First-principles data

crystal & case & theory & formation energy with Fermi level at valence band top (charge +2) [eV] & formation energy with Fermi level at valence band top (charge +1) [eV] & formation energy with Fermi level at valence band top (charge -1) [eV] & formation energy with Fermi level at valence band top (charge -2) [eV] \\
\hline
HP-clinoenstatite magnesium metasilicate & Mg$_{Si}$, in the growth limit that most favours this defect & r2SCAN with HSE06 band edges & 3.61 & 3.89 & 5.85 & 8.86 \\